DFT results

1. PuSrF6 [Fm-3m]: r²SCAN (remark: the magnetic order is undecided) maximum local moment m_max 3.56 μB, μ_0M_s 0.25 T, ferromagnetic stabilization energy relative to the lowest competing magnetic order 0.0 meV per magnetic atom
2. CrPdS2 [R-3m]: r²SCAN maximum local moment m_max 2.51 μB, μ_0M_s 0.00 T, absolute spin polarisation at the Fermi level 0.0 %, ferromagnetic stabilization energy relative to the lowest competing magnetic order -40 meV per magnetic atom
3. Ti2CrS4 [C2/m]: r²SCAN maximum local moment m_max 3.11 μB, μ_0M_s 0.00 T, absolute spin polarisation at the Fermi level 0.0 %, ferromagnetic stabilization energy relative to the lowest competing magnetic order -41 meV per magnetic atom
4. Al3U2C4 [P6_3/mmc]: r²SCAN maximum local moment m_max 1.55 μB, μ_0M_s 0.00 T, absolute spin polarisation at the Fermi level 0.0 %, ferromagnetic stabilization energy relative to the lowest competing magnetic order -47 meV per magnetic atom
5. GaSc2FeO6 [P-6m2]: r²SCAN+U maximum local moment m_max 3.81 μB, μ_0M_s 0.00 T, ferromagnetic stabilization energy relative to the lowest competing magnetic order -224 meV per magnetic atom
6. Ti2O3F [Amm2]: r²SCAN maximum local moment m_max 0.49 μB, μ_0M_s 0.18 T, absolute spin polarisation at the Fermi level 100 %, ferromagnetic stabilization energy relative to the lowest competing magnetic order 16.5 meV per magnetic atom
7. Mn3Ba2As2Te2 [P-4m2]: r²SCAN maximum local moment m_max 4.39 μB, μ_0M_s 0.23 T, ferromagnetic stabilization energy relative to the lowest competing magnetic order -289.6 meV per magnetic atom
8. MnNiS2 [P3m1]: r²SCAN maximum local moment m_max 4.01 μB, μ_0M_s 0.53 T, absolute spin polarisation at the Fermi level 89 %, ferromagnetic stabilization energy relative to the lowest competing magnetic order 42 meV per magnetic atom
9. Pt4Mn4B [P4/mmm]: r²SCAN (remark: the magnetic order is undecided) maximum local moment m_max 3.95 μB, μ_0M_s 0.00 T, absolute spin polarisation at the Fermi level 0.0 %, ferromagnetic stabilization energy relative to the lowest competing magnetic order -23 meV per magnetic atom
10. Rb2Co3Se4 [Ibam]: r²SCAN+rVV10 maximum local moment m_max 2.23 μB, μ_0M_s 0.00 T, ferromagnetic stabilization energy relative to the lowest competing magnetic order -150 meV per magnetic atom
11. BaAgF4 [Cmc2_1]: r²SCAN maximum local moment m_max 0.43 μB, μ_0M_s 0.00 T, ferromagnetic stabilization energy relative to the lowest competing magnetic order -66 meV per magnetic atom
12. CrGdS3 [Pnma]: PBE maximum local moment m_max 6.84 μB, μ_0M_s 0.48 T, ferromagnetic stabilization energy relative to the lowest competing magnetic order -18 meV per magnetic atom